BiMoTi2 [#123], point defect Ta_{Ti}, 1 in 16 by HSE06 -> substitutional energy 0.6 eV